LDA predicts that GeTi₂(101̄0) (P6̄2m) (11.9 Å thick film) has a theoretical band gap of 0.00 eV.

HSE06 gives BaGe₂Ni (P2₁/m) a theoretical band gap of 0.00 eV.

HISS predicts that the (010) surface of Hf2Ti3Ge4 (P21/c) (13.7 Å film) has a theoretical band gap of 0.00 eV.

MVS predicts that Co₅Ta₄(100) (I4/mmm) (12.0 Å thick film) has a theoretical band gap of 0.00 eV.

HSE06 gives V-phase AlSc₂Si₂(100) (19.6 Å thick film) a theoretical band gap of 0.00 eV.

optB88-vdW predicts that IrTiZn₂(110) (F4̄3m) (12.9 Å thick film) has a theoretical band gap of 0.00 eV.

r²SCAN+D3(BJ) gives monteponite (CdO) (remark: doubtful: the gap is so narrow that the bands may be crossed or inverted) a theoretical band gap of 0.06 eV. In experiments on it, the optical gap is 2.3 eV (undoped).

HSE06 predicts that C₆NbTi₅ (C2/m) has a theoretical band gap of 0.00 eV.